First-principles data

Na₄RuIrO₆ (C2), external pressure of 2 GPa by vdW-DF-cx → magnetic moment per atom 0.25 μB/atom
Ga₄Al₂N₅Sb (P3m1) by SevenNet-0 (machine-learned potential) → volume 13.8 Å3/atom
TiVGeSi₃ (C2), uniaxial [100] strain of -1.2% by SevenNet-l3i5 (machine-learned potential) → total energy per atom referenced to zero strain 1.139 meV per atom, uniaxial stress σ (positive in tension) -2.204 GPa
Mo2Re2S5Se3 (Pm) by WC → DOS within ~0.4 eV of EF 0.420 states/eV per atom